First-principles data

Compound & Symmetry & Method & Remark & Result \\
\hline
Ti4B2PSe & P-6m2 & DFT (r2SCAN) & - & phonon-induced electrical resistivity parallel to the basal plane at 300 K 29.93 micro-ohm cm; phonon resistivity ρ$_{ph}$ parallel to c at T = 300 K 77.10 micro-ohm cm; λ$_{ep}$ 0.489; electronic mean free path ℓ at 300 K 4.246 nm \\
CdAg$_{2}$S$_{4}$ & I4$_{1}$/a & DFT (PBEsol) & without LO-TO splitting & highest-frequency Γ mode without LO–TO splitting 355 cm-1 \\
Ga$_{2}$Pt$_{2}$Ba & I4/mmm & DFT (PBEsol) & - & volume per atom 20.8 Å3/atom \\
NiRh$_{2}$W & I4/mmm & DFT (r2SCAN) & - & wavenumber of the lowest-lying optical phonon at the Brillouin zone centre (negative if imaginary) 146.0 cm-1 \\